Computed values

When S4 W1 Zr1 (P-6m2, #187) ((0001) plane strained biaxially by +2%, remaining dimensions unchanged) is calculated with GFN1-xTB (tight binding) (remark: doubtful: it relaxed to a cell whose proportions differ from the given one's by over 8%), the DOS within ~0.2 eV of EF is 0.195 states/eV per atom, the E_strained − E_unstrained is 9.218 meV per atom and the mean in-plane normal stress in the tension-positive convention is 3.747 GPa. When ordered W0.75Mo0.25Se1.25Te0.75 (Pm, #6) (sheared by +3.6% between the [010] and [001] axes) is calculated with PBE+D3(BJ), the calculated VBM–CBM gap is 0.7 eV. We ran PET-MAD-S 1.6 (machine-learned potential) on Br2 K1 P1 Zr1 (P-6m2, #187) and found that its lowest optical-branch frequency at the BZ center (negative for an imaginary mode) is 65.18 cm-1. When Al2 Co1 Cu2 (R3m, #160) (-1% biaxial strain parallel to (0001)) is calculated with PET-OMat-S (machine-learned potential), the mean atomic volume is 13 Å³ per atom. When Bi2V4O11 (C2/m) is calculated with PBE+U, the calculated lowest unoccupied minus highest occupied band energy on the Brillouin-zone sampling grid (can exceed the band gap, 0 if smaller than 0.1 eV) is 1.15 eV. When K3TaNb2O9 (P4mm) is calculated with PBEsol, the formation energy from the elements is -2.7 eV atom⁻¹. When ilmenite-type MgSnO3 (R-3, #148) is calculated with PBE, the CBM effective mass is 0.29 m₀. We ran PET-MAD-S 1.6 (machine-learned potential) on B12 Ge1 Pb1 (P4/mmm, #123) and found that its lowest optical-branch frequency at the BZ center (negative for an imaginary mode) is -142.2 cm-1. When LaFeTlO4 (Cmme) is calculated with PBE+U, the mean atomic volume is 14 Å³ per atom. When Sr2ZrNbO6 (P4/mmm) is calculated with MACE-MPA-0 (machine-learned potential), the mean atomic volume is 14 Å³ per atom. We ran PET-OMat-S (machine-learned potential) on ordered Sn1.5Ge0.5SiN4 (Pm, #6) (ε_[010] = -1.5%, uniaxial) and found that its mean atomic volume is 14 Å³ per atom. When Lu1 O4 Ta1 (P-4m2, #115) (at a pressure of 15 GPa) is calculated with PBEsol (remark: without LO-TO splitting), the highest phonon wavenumber at q = 0 (without LO–TO splitting) is 719 cm-1. When Ge7 Pb1 (P3m1, #156) is calculated with PBE, the formation energy from the elements is 0.1 eV atom⁻¹. When cubic double perovskite Ba2YNbO6 (-1.5% biaxial strain parallel to (110)) is calculated with SevenNet-0 (machine-learned potential), the E_strained − E_unstrained is 5.566 meV per atom and the mean in-plane normal stress in the tension-positive convention is -3.894 GPa. When Ba2 O6 Sn1 Ti1 (P4/mmm, #123) (-1.6% biaxial strain parallel to (100)) is calculated with PET-OMat-S (machine-learned potential), the E_strained − E_unstrained is 6.824 meV per atom and the mean in-plane normal stress in the tension-positive convention is -5.064 GPa. We ran PBEsol on S2 Sc1 Tl1 (P6_3/mmc, #194) (+1% biaxial strain parallel to (10-10)) and found that its static dielectric constant κ is 30. We ran PBEsol on KBi2 (Fd-3m) (+1.2% biaxial strain in the (001) plane) (remark: doubtful: the k-mesh, or the interpolation on it, may be too coarse) and found that its mean atomic volume is 35 Å³ per atom. When hexagonal LaCl3 (P63/m) (-2.4% biaxial strain in the (0001) plane) is calculated with CHGNet 0.3.0 (machine-learned potential), the mean atomic volume is 27 Å³ per atom. We ran PBEsol on Cs1 Nb1 S3 (Pm-3m, #221) and found that its mean atomic volume is 23 Å³ per atom. We ran PBE on a 2D sheet of Lu1 Nb1 Se4 (uniaxial strain εyy = +0.75%, y in-plane and ⊥ shortest lattice vector) and found that its a-axis lattice constant is 3.702 Å, its unit-cell parameter b is 6.682 Å, its average distance from each atom to its closest neighbor is 2.638 Å, its geometric thickness (center to center of the outermost atoms) is 3.205 Å, its minimum first-shell coordination distance d_min of Se is 2.596 Å and its maximum first-shell bond length around selenium is 2.802 Å. When Bi1 Cu1 H4 (Cmmm, #65) is calculated with optB88-vdW, the DOS within ~0.2 eV of EF is 0.221 states/eV per atom. We ran PBEsol on Ag5NiSn2 (Pm) (-0.5% biaxial strain in the (100) plane) and found that its mean atomic volume is 17 Å³ per atom. When high-temperature V3O5 (C2/c) (-3% biaxial strain in the (001) plane) is calculated with LDA, the magnetic moment per atom is 0.5 μB/atom. When beta-Si3N4 (P6_3/m, #176) (ε_[0001] = -1.5%, uniaxial) is calculated with LDA, the direction-averaged hole mass mh (harmonic mean) is 0.999 m₀.